DFT results

1. amorphous Al2O3 with 7.2×10¹⁴ OH/cm², reaction Mo(cht)(CO)3 → Mo(cht)(CO)2* + CO (Mo(cht)(CO)3 = tricarbonyl(cycloheptatriene)molybdenum) at a full inhibitor layer of bis(dimethylamino)dimethylsilane (bound by SiMe2(NMe2)2 + H* → SiC4H12N* + C2H7N; 1.8 per nm²), 1.11 nm² cell, gas at 10 Pa: transition-state theory on HSE06-D3(BJ)//r2SCAN+rVV10 (remark: not checked against measurements; from a constrained structure, not a true saddle; one patch of a glass that a learned potential made; the constraint may raise the top; the slab has a lower form; with estimated vibrations) log10 of the net rate per site in s⁻¹, ignoring competing reactions (150 °C) -23.9, log10 of the net rate per site in s⁻¹, ignoring competing reactions (250 °C) -19.8, log10 of the net rate per site in s⁻¹, ignoring competing reactions (350 °C) -17.0
2. RhCl2 adsorbed on O-precovered Rh(111) with 9.9 O atoms per nm², 1.01 nm² cell: r2SCAN+rVV10//rev-vdW-DF2 (remark: the same calculation in rev-vdW-DF2 missed its lab check on clean surfaces; the layer rearranges into a higher form than its reference, and a lower one may exist; the search may have missed a lower arrangement of the layer; the slab's lower magnetic state isn't used) formation energy (against Rh(s), HCl(g) and H2(g)) 0.16 eV, change in adsorption energy from the clean surface (positive if weaker) 1.74 eV
3. hydrogen-passivated (2×1) reconstruction of the silicon (001) surface, outside the reaction site, reaction SiH2CH3* + H* → SiH2* + CH4(g) (elimination from an adsorbed fragment; the group's CH3 leaves with the other site's H) at neighbouring atoms of two dimers in one row (Si-SiH2CH3 and Si-H), 2.36 nm² cell: HSE06-D3(BJ)//r2SCAN+rVV10 (remark: not checked against measurements; the path's product lies well above the lowest) reverse barrier (from the adsorbed products) 0.43 eV
4. β-Si3N4(0001) surface with 6.0 Cl atoms and 6.0 NH groups per nm², etch step (*N)2(*NH)SiCl + HCl(g) → (*N)2SiCl2···*NH2 (HCl adding across the Si-N back bond (to *NH)), 1.50 nm² cell: transition-state theory on r2SCAN+rVV10 (remark: this method missed its lab check on barriers) log10 of the rate of crossing the barrier in s⁻¹ (from the gas at 1 Torr, per free site, 25 °C) -31.0, log10 of the rate of crossing the barrier in s⁻¹ (from the gas at 1 Torr, per free site, 250 °C) -16.9, log10 of the rate of crossing the barrier in s⁻¹ (from the gas at 1 Torr, per free site, 600 °C) -9.3, log10 of the rate constant of crossing the barrier in s⁻¹ (from the adsorbed state, 25 °C) -24.6, log10 of the rate constant of crossing the barrier in s⁻¹ (from the adsorbed state, 250 °C) -9.6